First-principles data

1. NiPdCu2 [P4/mmm], double counting: fixed, bands: r2scan, kelvin: 600: r2SCAN+DMFT at 600 K with a fixed double counting percentage of magnetic-ion-derived states at the poorer edge of the DMFT gap Eg, reported as 0 if Eg is zero or set by a wide band 0.00 %
2. FeGa [P63/mmc]: r2SCAN net magnetization 0.00 μ_B/atom
3. Zn3Fe2SiS8 [Pc]: r2SCAN modulus of rigidity (G) 25 GPa, Young's modulus of elasticity 62 GPa
4. LiV2Mo4N8 [Cmcm]: PBEsol max. atomic moment 0.71 Bohr magnetons, Js 0.00 T, absolute value of the spin polarization at EF 0.00 %, energy gain of the FM state over the most stable alternative spin configuration -16 meV per magnetic atom
5. Cu3GaO3 [P1]: r2SCAN crystallographic density Dx 6.74 g cm⁻³, energy relative to competing phases 50 meV atom⁻¹, atomisation energy per atom 4.33 eV per atom, DOS at EF 0.10 per eV per atom
6. SrNbO2 [I4/mmm]: r2SCAN crystallographic density Dx 5.80 g cm⁻³, energy relative to competing phases 68 meV atom⁻¹
7. LiBiO2(OH)2 [P21/c]: r2SCAN+rVV10 E_form -1.29 eV per atom
8. Fe3CoB3 [C2/m]: r2SCAN net magnetization 1.09 μ_B/atom